When the reaction H2* → 2 H* on Si-terminated tetragonal MoSi2(112) precovered with 8.1 Cl per nm² (1.24 nm² cell) is calculated with harmonic transition-state theory on RPBE//rev-vdW-DF2 (remark: the layer has a lower arrangement that the search missed; the surface itself rearranges; counts from the reactant's rearranged layer; may include a further rebuilding of the surface; DFT didn't follow the whole path), the base-10 logarithm of the reaction probability per incident gas molecule at 300 °C, if not blocked by the layer is -12.2.
When the elementary step CH3OH* → CH3O* + H* on Cl-covered Mo(110) with 5.3 preadsorbed Cl atoms per nm² (1.12 nm² cell) is calculated with optB88-vdW//rev-vdW-DF2 (remark: not checked against measurements), the ΔE of reaction with adsorbates at infinite separation is -1.15 eV.
When an interstitial Ge in OSG (SiCOH) (a quarter of bridging linkages CH2) (charge +2, Fermi level at mid-gap, mean over cells' lowest sites) is calculated with HSE06 on r2SCAN geometries (remark: not checked against measurements; the glass is a bond-switching model), the E_sol (ref. free Ge atom) is 1.08 eV.
We ran r2SCAN meta-GGA on the Sn–F complex (Sn_Ga–F_i) in wurtzite gallium nitride (space group P63mc, No. 186) (in its lowest form at each charge) (remark: not checked against measurements) and found that its V_rel (q = +1, EF = VBM) is 17.6 Å³, its relaxation volume for q = +1, EF at the CBM is 23.3 Å³, its slope of defect formation energy vs. (001) biaxial tensile strain, charge state +1, Fermi level at VBM is -276 meV/%, its strain derivative of the defect formation energy for uniaxial stress along [100] (tensile strain positive), charge state +1, EF at the VBM, minimum over defect orientations is -108 meV/% and its maximum strain derivative of the defect formation energy over orientations, uniaxial tension along [100], charge state +1, Fermi level at the VBM is -85 meV/%.
When a normal As–As bond in the vicinity of the In0.5Ga0.5As(001)/Al2O3 interface (In0.5Ga0.5As with As termination) (1.2 Å into the In0.5Ga0.5As from interface 1, the upper As-terminated (001) face of In0.5Ga0.5As against Al2O3, total charge 0, reaction: among the atoms of As-As + HCl, a step that breaks As-As and As-H and forms As-As and As-H) is calculated with r2SCAN+rVV10 (remark: one path at one site in one model; not checked against measurements), the energy change of the reaction (products minus reactants) is -0.77 eV.
When a surface Si atom (bonded to 3 O, and to O of the adsorbate; 0.1 Å below the adsorbate-free surface's top heavy atom; one of 2 alike) beside reacted O3 (split into OH (with H from the slab, on Si) and HO2 (with H from the slab, on Si)) on α-cristobalite SiO2(101) containing 4.9 Si–H bonds per nm² (coverage 0.61 per nm²) is calculated with r2SCAN on r2SCAN+rVV10 geometries (remark: other products may be lower), the Si Bader charge (ground state) is 3.22 e, the net Bader charge of the core-ionized silicon atom, core-hole charge included is 3.47 e and the spread of initial-state Si 2p3/2 binding-energy shifts over like sites (maximum minus minimum) is 0.17 eV.
We ran r2SCAN+rVV10 on DMATMS on bare ZrN(100) (coverage 0.73 per nm², intact) and found that its q_ads (Bader, net) is -0.15 e and its Φ(with adsorbate) − Φ(without adsorbate) is -0.52 eV.
We ran r2SCAN meta-GGA on Al on Ge's site next to Sb on Ge's site in diamond-cubic Ge (space group Fd-3m) (at the measured lattice, charge 0, atom: Ge with 1 Al at 2.43 Å and 3 Ge at 2.44 Å, 2.4 Å from the defect) and found that its net Bader charge on Ge in the ground state is -0.50 e and its Δq_Bader(Ge) relative to the pristine bulk is -0.50 e.
When an ordered monolayer of the carboxylic acid C11H5F17O2 (R-COOH → RCOO* + ½ H2, R = 1H,1H,2H,2H-perfluorodecyl) on pristine Ta-terminated θ-TaN (0001) surface is calculated with optB88-vdW on rev-vdW-DF2 geometries (remark: this kind of calculation missed its lab check; at one density or more, a carboxylate has bent over, and binds through its carbon too), the most favourable monolayer density in terms of energy per molecule (of 2.69, 3.36 and 3.84) is 3.36 molecules/nm².
When an O atom (bonded to 1 Ga and 3 Zn; 2.98 Å from the defect) at an O vacancy holding one H (charge -1; as H on metal; the missing O was bonded to 1 Ga and 3 Zn; nearest metals Zn at 1.7 Å, Ga at 1.9 Å, Zn at 1.9 Å, Zn at 2.0 Å and Zn at 3.5 Å) in amorphous Ga-Zn oxide (Ga:Zn = 1:2) is calculated with LAK on r2SCAN geometries (remark: such values missed their lab check; a learned potential made the glass; it may ionize in a larger cell; metals trap two of the electrons, and in HSE06 such forms are almost never as stable as charge +1), the electric quadrupole coupling constant C_Q of the O-17 nucleus is -3.06 MHz.
We ran r2SCAN on HSE06 geometries on Y on Zr's site in HfZrO4 (space group Pc) (polar orthorhombic phase, Hf and Zr in alternate (001) planes, charge +1, spin 1, about C1 symmetry, nucleus: Hf with 7 O at 2.05 to 2.22 Å, 3.69 Å from the atom with the most spin) (remark: a lower, rearranged state exists; the isotropic part lacks core polarization) and found that its isotropic hyperfine coupling constant of ¹⁷⁷Hf is -10.5 MHz and its ¹⁷⁷Hf dipolar HFC A_dip (A∥ = A_iso + 2A_dip) is 0.30 MHz.
We ran DFT (PBEsol) on trinickel aluminide (space group Pm-3m, No. 221) (L12 structure, in shear on (111) along [1-10], other stresses relaxed) (remark: this method missed its lab check) and found that its ideal shear strength τ_max (first peak of true stress vs. strain) is 5.08 GPa and its ratio of ideal shear strength to shear modulus is 0.076.